At the HSE level, cubic intermetallic CaCu₄In (F-43m) shows a density of states within about 0.4 eV of the Fermi level of 0.316 states/eV per atom.